Calculated properties

compound, space group, system, method, remark, formation energy [eV per atom]
SrBi2O4, "C2/m, no. 12", -, MACE-MPA-0+D3(BJ) (machine-learned potential), -, -1.94
ordered SrNiSn0.5Si0.25Ge1.25, "Cm, no. 8", -, DFT-LDA, doubtful: it includes the strain energy of another functional's geometry, -0.56
Fe4IrAl5, P4/mmm, -, r2SCAN meta-GGA, doubtful: it relaxed to a cell whose proportions differ from the given one's by over 8%, -0.33
Mg2Si3O8, C2/m, -, r2SCAN meta-GGA, -, -2.93
GaGeTe3, "P-31m, no. 162", -, DFT-LDA, -, -0.10
Pt4Zn3Ga, "I4/mmm, no. 139", -, PET-OMat-S (machine-learned potential), -, -0.58
ordered W0.5Mo0.5S0.5Se1.5, "Pmc2_1, no. 26", "two-dimensional structure, layer count 1", r2SCAN meta-GGA, doubtful: it includes the strain energy of another functional's geometry, -0.73
FeSnPb, "Ima2, no. 46", -, DFT (PBEsol), -, 0.14
La2AgSi, "P2_1/m, no. 11", -, mBEEF, doubtful: it includes the strain energy of another functional's geometry, -0.49
Mn2HfWO8, Cmmm, -, HSE06 hybrid DFT, not the ground state, -2.36
ZrRh2, "Pnma, no. 62", -, MACE-MPA-0 (machine-learned potential), -, -0.76
ordered Hf0.75Zr0.25Se1.5Te0.5, "Cm, no. 8", -, PET-OMat-S (machine-learned potential), doubtful: it includes the strain energy of another functional's geometry, -1.21